Calculated properties

Task: estimate the MS2 result for the body-centered tetragonal zinc monoxide(100) surface (d_slab = 11.0 Å).
Answer: electron affinity 4.70 eV
As measured, ZnO (P63mc) has an electron affinity of 4.2 eV (approximate value).

Task: estimate the GGA-PBE result for Co4Ir (space group C2/m).
Answer: shortest interatomic distance d_min 2.469 Å